Calculated properties

fluorinated (1̄11) face of monoclinic-phase HfO₂ carrying 18.3 fluorine atoms per square nanometer, O atom (bonded to C, and to Hf of the surface) of intact adsorbed W(CO)6, surface coverage 0.76 nm⁻²
functional: PBEsol ΔSCF on r2SCAN+rVV10 geometries
remark: its lab check passed, but had no case like this; the surface is metastable, as it has a lower form; a bond of the surface opens
BE(O 1s) relative to E_vac of the surface prior to adsorption (single-line experimental calibration): 539.66 eV
oxygen 1s core-electron binding energy shift (ΔCEBE) from the same level in the substrate: 1.83 eV

gallium mononitride (GaN), Ta_Ga, q = +2
functional: HSE06 (partly with r2SCAN force constants) + T-matrix
remark: not checked against measurements; the defect's scattering is probably a little low; a charged defect's resonance can depend on the cell's size; from a small supercell, whose images affect the defect strongly
lowest resonance frequency in phonon scattering from the phase shifts, including broad resonances: 3.6 THz

bare Pt(111), ordered monolayer of the sulfonic acid C8H18O3S (R-SO3H → RSO3* + ½ H2, R = octyl), 5 molecules per nm², 1 per cell
functional: r2SCAN+rVV10 on rev-vdW-DF2 geometries
remark: not checked against measurements; includes a rearrangement of the surface
reaction energy per molecule relative to the uncoated surface and gas-phase molecules (negative = favorable): -1.26 eV

hydroxylated anatase TiO₂(001) surface (4.7 terminal OH/nm²), C atom (in C7H20NSi, which has no bond to the surface; bonded to 3 H and Si; C-Si 1.85 Å; one of 2 alike) of reacted SiMe3(NEt2) (turned into C7H20NSi (with H from the slab, with no bond to the surface)), surface coverage 0.78 nm⁻²
functional: r2SCAN+rVV10
remark: the real surface's full reconstruction is left out; other products may be lower
d(C–H): 1.09 Å
perpendicular height above the outermost heavy atom of the adsorbate-free substrate: 1.9 Å

reaction HI* → H* + I* on Ru(0001) precovered with 2.9 tmm per nm², 1.02 nm² cell, tmm: trimethylenemethane
functional: optB88-vdW//rev-vdW-DF2
remark: the same calculation in rev-vdW-DF2 missed its lab check on clean surfaces' barriers
transition-state energy relative to the adsorbed reactant: 0.33 eV
reverse activation barrier from the separately adsorbed products: 2.38 eV

polar orthorhombic (Pca21) Hf₀.₅Zr₀.₅O₂ with La on 6.25% of the cation sites and Ta on 6.25% of the cation sites, (001) epitaxial film, biaxial strain of +2%, alloy modelled by one Hf₁₄Zr₁₄La₂Ta₂O₆₄ SQS, spatially uniform switching by oxygen transit through the metal planes, via Pbcm
functional: HSE06 on r2SCAN+rVV10 geometries
computed E_gap (at the transition state): 4.97 eV

bare Ge(100), with buckled dimers (p(2×2)), gain peak (mostly the C-H stretch of CH3 bonded to N; the lower in wavenumber of 2 such) in the infrared difference spectrum (after less before, reacting groups only, field normal to the surface, 20 cm-1 line width) of the step Hf(NMe2)4 → Hf(NMe2)3* + NMe2*, 1.3 nm² cell
functional: r2SCAN+rVV10
remark: the product may have lower forms
vibrational frequency in the harmonic approximation: 2851 cm-1

gas-phase reaction of Ni(CO)₃ with HBr giving the oxidative-addition product NiHBr(CO)₃
functional: ωB97M-V//ωB97X-D3(BJ)
remark: this method missed its lab check on transition metals' reaction enthalpies
298 K reaction enthalpy: -7.5 kJ mol⁻¹
ΔG of reaction at 100 °C and 1 bar: 45.2 kJ mol⁻¹
ΔG of reaction at 200 °C and 1 bar: 59.9 kJ mol⁻¹
ΔG of reaction at 300 °C and 1 bar: 74.5 kJ mol⁻¹
ΔG of reaction at 400 °C and 1 bar: 89.0 kJ mol⁻¹

amorphous Ga-Zn-O with Ga:Zn = 2:1, Ga atom (bonded to 5 O; 3.78 Å from the defect) at interstitial H (charge -1; as a hydroxyl; nearest metals Zn at 2.3 Å, Ga at 2.5 Å, Ga at 3.1 Å, Zn at 3.4 Å and Ga at 3.4 Å)
functional: LAK on r2SCAN geometries
remark: such values missed their lab check; a learned potential made the glass; metals trap two of the electrons
C_Q (e²qQ/h) of ⁷¹Ga: -10.8 MHz

gaseous MnCp(CO)(SMe2), name: carbonyl(cyclopentadienyl)(dimethyl sulfide)manganese
functional: binary-encounter-Bethe (BEB) theory on Hartree-Fock orbitals with an ωB97M-V threshold
remark: not checked against measurements
maximum total EI cross section: 25.2 Å²
energy of the electron-impact ionisation cross-section maximum: 80 eV

the reaction Si2H6* + Cl* → SiH3SiH2* + HCl* on Ni/Si-terminated NiSi(111) precovered with 6.9 Cl per nm², 1.16 nm² cell
functional: harmonic transition-state theory on r2SCAN+rVV10//rev-vdW-DF2
remark: the same calculation in rev-vdW-DF2 missed its lab check on clean surfaces' barriers; the layer rearranges into a higher form than its reference, and a lower one may exist; the surface itself rearranges
200 °C forward rate constant per site at unit coverages, log10(k/s⁻¹): 1.5
300 °C forward rate constant per site at unit coverages, log10(k/s⁻¹): 3.4
400 °C forward rate constant per site at unit coverages, log10(k/s⁻¹): 4.7

carborundum (SiC) in F4̄3m, strained along the (110) plane normal, no lateral cell relaxation
functional: r2SCAN meta-GGA
small-strain longitudinal modulus: 537 GPa

a-SiO₂ with F at an areal density of 4.1 × 10¹⁴ cm⁻², etch step (*O)2SiF2 + CF2(g) → (*O)SiF2-CF2-*O (CF2 inserting into the Si-O back bond; once the site has reacted with 1 HF), initial bond lengths of one Si at the site: Si–F 1.56, 1.57 Å and Si–O 1.60, 1.60 Å, 1.60 Å bond cleaved, 1.45 nm² cell
functional: rev-vdW-DF2//r2SCAN+rVV10
remark: not checked against measurements; an adsorbed atom ends beneath the surface; one patch of a glass that a learned potential made; one site of one small amorphous model; the surface is metastable, as it has a lower form
reaction energy ΔE at the best site identified (product minus isolated reactants): -1.07 eV

reaction HI* → H* + I* on Rh(111) precovered with 1.3 hfac per nm², 1.57 nm² cell, hfac: hexafluoroacetylacetonate
functional: r2SCAN+rVV10//rev-vdW-DF2
remark: the same calculation in rev-vdW-DF2 missed its lab check on clean surfaces' barriers; any barrier to entering the layer is left out; the saddle is mainly another motion than the bond's breaking; the slab's lower magnetic state isn't used
ETS relative to the gas-phase reactant: -1.12 eV

In-Ga-Zn oxide (amorphous, 1:1:4 metal atomic ratio), O atom (neighbours Zn at 1.99 Å (which has 4 O), In at 2.14 Å (6 O), In at 2.21 Å (5 O), In at 2.44 Å (6 O); 2.55 Å from the defect) at an O vacancy holding one H (charge -1; as H on metal; the missing O was bonded to 1 In and 2 Zn; nearest metals Zn at 1.6 Å, Zn at 1.8 Å, In at 1.8 Å, In at 2.8 Å and Zn at 2.8 Å)
functional: HSE06 ΔSCF on r2SCAN geometries
remark: not checked against measurements; a learned potential made the glass; metals trap two of the electrons, and in HSE06 such forms are almost never as stable as charge +1; without the cell's charged background, about 0.2 eV higher per unit of positive charge
O 1s core-level binding energy shift relative to the O average in the defect-free film: -0.73 eV

gaseous SiF3(OSiMe3), name: trifluoro(trimethylsiloxy)silane
functional: binary-encounter-Bethe (BEB) theory on G0W0 levels//ωB97X-D3(BJ)
remark: not checked against measurements
electron collisional ionisation rate coefficient in a Maxwellian plasma with kT_e = 2 eV: 1.7e-16 m³/s
electron collisional ionisation rate coefficient in a Maxwellian plasma with kT_e = 3 eV: 1.9e-15 m³/s
electron collisional ionisation rate coefficient in a Maxwellian plasma with kT_e = 5 eV: 1.6e-14 m³/s
electron collisional ionisation rate coefficient in a Maxwellian plasma with kT_e = 10 eV: 1e-13 m³/s